Calculated properties

amorphous Al2O3 with 7.2 OH/nm², reaction C6H5S* + H* → PhSH at a full inhibitor layer of benzenethiol (bound by PhSH + OH* → C6H5S* + H2O; 2.7 per nm²), 1.11 nm² periodic slab model by transition-state theory on HSE06-D3(BJ)//r2SCAN+rVV10 (remark: r2SCAN+rVV10 missed its lab check on layers' densities and losses; one patch of a glass that a learned potential made; the reference surface relaxed to a lower form; the slab has a lower form) → Arrhenius activation energy for the forward reaction (250 °C) 0.26 eV, log10(kf/s⁻¹) at 250 °C 10.6, log10 of the back-reaction rate constant in s⁻¹ at 250 °C 8.8
amorphous HfO2 with 6.7 OH per nm², reaction C2H2N3* + H* → triazole at a full inhibitor layer of 1,2,4-triazole (bound by triazole + OH* → C2H2N3* + H2O; 4.2 per nm²), 1.19 nm² cell by transition-state theory on ωB97M-V//r2SCAN+rVV10 (remark: r2SCAN+rVV10 missed its lab check on layers' densities and losses; one patch of a glass that a learned potential made; other bonds change too) → Arrhenius activation energy for the forward reaction (250 °C) 1.30 eV, log10(kf/s⁻¹) at 250 °C 1.2, log10 of the back-reaction rate constant in s⁻¹ at 250 °C 4.0, EA (Arrhenius) for volatile product desorption at 250 °C 1.64 eV, log10 of the rate coefficient for desorption of the gaseous product in s⁻¹ at 250 °C 1.4
amorphous SiO2 with 4.1 OH/nm², reaction C7H18NO2Si* + H* → C3H9N + C4H10O2Si* at a full inhibitor layer of (3-aminopropyl)triethoxysilane (bound by APTES + H* → SiC7H18NO2* + C2H6O; 1.4 per nm²), 1.45 nm² periodic slab model by transition-state theory on optB88-vdW//r2SCAN+rVV10 (remark: r2SCAN+rVV10 missed its lab check on layers' densities and losses; a higher saddle may lie on the way; one patch of a glass that a learned potential made; the saddle covers only part of the step; the slab has a lower form) → Arrhenius activation energy for the forward reaction (250 °C) 2.46 eV, log10(kf/s⁻¹) at 250 °C -9.6, log10 of the back-reaction rate constant in s⁻¹ at 250 °C -5.4